compound & symmetry & case & method & electron affinity [eV] \\
\hline
imiterite Ag$_{2}$HgS$_{2}$(010) & - & 15.7 Å film & PBEsol & 4.96 \\
LaAuS$_{2}$(010) & C2/m, no. 12 & 4.6 Å film & HSE03 & 3.05 \\